DFT results

| Formula | Space group | System | Theory | Remark | Result | expt. |
|---|---|---|---|---|---|---|
| TlI₂ (110) surface | P2₁/c | - | r²SCAN+rVV10 | - | specific surface energy 0.19 J/m2 | - |
| Y₃CP | C2/m | - | r²SCAN | - | V/N 23.6 Å³/atom | - |
| Ca₂HgSn | Fm3̄m | - | HSE | - | calculated minimum direct energy gap 0.25 eV | - |
| Ba₂MnO₄ | I4/mmm | - | r²SCAN+U | - | magnetization M 0.00 μB/atom | - |
| bismuth(III) arsenate | I4₁/a | temperature: 900, bands: hse06, carriers: electrons, doping: 19 | strained cells' stresses (r²SCAN) | - | P-wave modulus M as provided to AMSET 200 GPa | - |
| KInP | C2/m | - | r²SCAN+rVV10 | - | enthalpy of formation -0.52 eV per atom | - |
| CoPt (111) surface | Pmma | - | r²SCAN | - | specific surface energy 2.02 J/m2 | - |
| LiIn₂S₄ (111) surface | Fd3̄m | - | r²SCAN+rVV10 | perhaps lowered by a distortion | specific surface energy 0.31 J/m2 | - |
| Pb₂SeS | R3̄m | temperature: 900, bands: hse06, carriers: holes, doping: 19 | strained cells' stresses (r²SCAN+rVV10) | - | P-wave modulus M as provided to AMSET 99 GPa | - |
| CrWO4 | C2/m | - | r²SCAN | - | density 7.95 g/cm³; energy above the convex hull of competing phases -23 meV/atom; cohesive energy of the solid 6.15 eV per atom | - |
| LiY₂Mg₂AlB₁₂ (001) surface | Pnma | - | r²SCAN | - | specific surface energy 2.12 J/m2 | - |
| lanthanum oxytelluride | I4/mmm | - | an optimally tuned hybrid with spin-orbit coupling | - | calculated band-gap energy 3.06 eV | - |
| hafnium dioxide | P2₁/c | - | a learned potential, quasi-harmonic to first order, on a structure that the potential relaxed and DFT didn't | - | αL (directional avg., 300 K, ML potential) 5.5 ×10⁻⁶ K⁻¹; MLIP-predicted mean CLTE, 300 K to 1000 K 6.7 ×10⁻⁶ K⁻¹; average Grüneisen parameter at 300 K from a machine-learning potential 1.20; thermal pressure coefficient αK_T at 300 K (MLIP) 3.23 MPa/K | HfO2 (phase not stated): linear thermal expansion coefficient 6.5 10⁻⁶/K (technical insulator ceramic) |
| NaCaTmS₃ | Imm2 | - | r²SCAN+rVV10 | - | enthalpy of formation -2.25 eV per atom | - |
| Ag2ZnGeS4 | I-42m | - | r²SCAN | - | calculated band-gap energy 1.01 eV | band gap 2.5 eV (tetragonal) |
| LuScPd₄Ag₄ | Amm2 | spin-orbit: if heavy | the Boltzmann equation for a metal (r²SCAN, scaled by Ziman's formula, with PBEsol's spin-orbit correction) | - | r2SCAN Ziman electron-phonon resistivity at 77 K, SOC-corrected where applicable 1.31 μΩ·cm | - |
| BaSrAg₂O₄ | P4/mmm | - | r²SCAN | - | shear modulus G 52 GPa; Young's modulus of elasticity 132 GPa | - |
| Mo₂NiP₃ | P6₃/mmc | spin-orbit: if heavy | r²SCAN | - | ρph(300 K) along the best-conducting direction (r2SCAN, SOC-corrected where applicable) 16.01 μΩ·cm; ratio of worst-direction to best-direction resistivity in r2SCAN, after any SOC correction 4.55; resistivity due to phonon scattering at 77 K, calculated with Ziman's formula 2.35 μΩ·cm; temperature coefficient of the phonon-limited resistivity at 300 K (r2SCAN, with any spin-orbit correction) 0.393 % per K; Drude relaxation time at 300 K (r2SCAN, with any spin-orbit correction) 17.7 fs; plasma energy ħω_p calculated with r2SCAN, including any SOC shift 3.58 eV | - |
| bismuth orthovanadate | R3m | - | DD-r²SCANH with spin-orbit coupling | - | calculated band-gap energy 4.51 eV | - |
| SnTe₄ | R3̄m | - | r²SCAN | - | √⟨v_F²⟩ 6.56 10⁵ m/s; intraband plasma frequency for a-axis polarisation 2.98 eV; b-axis plasma energy ħω_p 2.98 eV; plasma frequency ωp along c 2.69 eV | - |
| Cs₂LiVO₄ (010) surface | Cmc2₁ | - | r²SCAN | - | ionization potential 4.20 eV | - |
| CrF2 | P42/mnm | - | r²SCAN+U | - | magnetization M 1.33 μB/atom | - |
| Re₅RuB₁₂ | P6̄2m | - | r²SCAN | - | TD-DFT reflectivity R at λ = 58.4 nm 46.7 %; TD-DFT reflectivity R at λ = 30.4 nm 1.03 %; TDDFT absorption depth at 58.4 nm 5.4 nm; TDDFT absorption depth at 30.4 nm 37.8 nm | - |
| strontium nickelate | C2/c | - | rev-vdW-DF2 | - | magnetization M 0.00 μB/atom | - |
| CoNiGa₂ | Fm3̄m | - | r²SCAN+rVV10 | - | width of the hyperbolic energy window 0.00 eV; C*ab 2; lightness in CIE L*a*b* colour space 73; CIE a* 0.00; color coordinate b* -2; lowest plasma energy Ep over electric-field directions 6.49 eV | - |
| Ti₂WReN₄ | P6̄m2 | - | r²SCAN | - | V/N 9.8 Å³/atom | - |
| NaYCd2Te2Se2 | P-3m1 | - | r²SCAN+rVV10 | - | enthalpy of formation -1.18 eV per atom | - |
| Ca₂AuP | P2₁/m | temperature: 600, bands: hse06, carriers: electrons, doping: 19 | phonons at Γ and the response to a field (r²SCAN) | - | εs (AMSET input) 23.1; ħω_po 33 meV | - |
| Er2Cu2In | P4/mbm | - | linear response in r²SCAN | - | λ 0.56 | - |
| GaSeCl | P3̄m1 | - | an optimally tuned hybrid (PBE-based, with a spin-orbit correction) | - | min. direct gap minus Eg (optimally tuned hybrid DFT) 0.00 eV | - |
| Ca₂FeOsO₆ | Cm | - | r²SCAN+U | - | V/N 11.4 Å³/atom | - |
| LaPd₃Se₄ | Pm3̄n | - | r²SCAN, at 300 K with vibrations | - | phonon-corrected volume V at 300 K from the r2SCAN meta-GGA 22.36 Å³/atom | - |